Calculated properties

compound & symmetry & theory & 400–700 nm absorption cross section per volume of a sphere in water in the small-particle limit [μm²/μm³] & 700–1350 nm absorption cross section per volume of a sphere in water in the small-particle limit [μm²/μm³] \\
\hline
chromium(II) hydride & I4/mmm & DFT (r2SCAN) & 18 & 5.5 \\
LaPd2BiAs & P4/nmm & DFT (r2SCAN) & 18 & 7.7 \\
Pd3InSb2 & P21/m & DFT (r2SCAN) & 16 & 4.3 \\
Y3RhAg & C2/m & DFT (r2SCAN) & 21 & 5.7 \\
NiMn2S4 & Fd-3m & DFT (r2SCAN) & 18 & 11 \\
LaIrPdP2 & P4/nmm & DFT (r2SCAN) & 16 & 9.0 \\
Pr2Pt2In & P4/mbm & DFT (r2SCAN) & 16 & 7.0 \\
Cu3NbO4 & I-42m & DFT (r2SCAN) & 12 & 0.89 \\
Y3Ni2Cu4 & C2/m & DFT (r2SCAN) & 18 & 5.3 \\
La2IrGa8 & P4/mmm & DFT (r2SCAN) & 16 & 4.0 \\
CuZn5Ga & C2/c & DFT (r2SCAN) & 7.0 & 2.7 \\
LaIrAl4 & Pmma & DFT (r2SCAN) & 12 & 2.8 \\
Zr3Cu4P2 & P-62m & DFT (r2SCAN) & 13 & 4.5 \\
ZrNi2B2 & Cmc21 & DFT (r2SCAN) & 17 & 5.1 \\
cubic ZrPt3 & - & DFT (r2SCAN) & 6.5 & 1.3 \\
NbRh3Al2 & P4/mmm & DFT (r2SCAN) & 14 & 5.4 \\
SrPt3Ge & I4mm & DFT (r2SCAN) & 17 & 3.9 \\
Hf4ZrGa & C2/m & DFT (r2SCAN) & 15 & 4.1 \\
Y2Mg3Ni2 & C2/m & DFT (r2SCAN) & 21 & 5.4 \\
CaNi2Ga2 & I4/mmm & DFT (r2SCAN) & 24 & 5.8 \\
TiNb2AlB8 & P6/mmm & DFT (r2SCAN) & 13 & 5.3 \\
CaPd3In2 & P63/mmc & DFT (r2SCAN) & 31 & 4.4 \\
SrAuSn3 & Cmmm & DFT (r2SCAN) & 19 & 4.9 \\
Cu2InSnSe4 & I-42m & r2SCAN+rVV10 & 8.5 & 6.1 \\
W5SiB2 & I4/mcm & DFT (r2SCAN) & 18 & 3.0 \\
Cu15Al4Si & P4/mmm & DFT (r2SCAN) & 24 & 1.6 \\
Ca2NpIr3 & R-3m & DFT (r2SCAN) & 11 & 4.3 \\
Hf2CuSi4 & Cmcm & DFT (r2SCAN) & 11 & 4.2 \\
Ba2PdAl7 & P-4m2 & DFT (r2SCAN) & 14 & 5.6 \\
Rh2Ir & Immm & DFT (r2SCAN) & 6.3 & 1.6 \\
Y2Ga & I4/mcm & DFT (r2SCAN) & 23 & 8.9 \\
MoRh2B4 & Immm & DFT (r2SCAN) & 12 & 4.2 \\